First-principles data

[LDA] Ti3Mo2WGe2Si [Amm2]: computed band gap = 0.0 eV
[PBEsol+DMFT] delafossite copper(I) aluminate [R-3m], +1.5% biaxial strain in the (10-10) plane, other dimensions held: computed band gap = 3.8 eV
[PBEsol] SrPbCl4 [R-3m], 1 + 1 superlattice: mean electronic relative permittivity = 3.871, mean lattice thermal conductivity at 300 K = 1.056 W/(m K), lattice thermal conductivity across the c axis at 300 K = 1.087 W/(m K), lattice thermal conductivity along the c axis at 300 K = 0.996 W/(m K), mean lattice thermal conductivity at 300 K with a single isotope of each element = 1.058 W/(m K), long-wavelength refractive index (mean over directions) = 1.968
[PBEsol] CsCl-type RuSi [Pm-3m]: density of states within about 0.2 eV of the Fermi level = 0.113 states/eV per atom